{"formula": "diamond (carbon)", "case": "Oᵢ defect, C2-symmetric defect with net charge 0", "xc": "r²SCAN", "mean distance from O to 2 C neighbours (for the defect's O) [Å]": 1.264, "net spin moment [μB]": 0}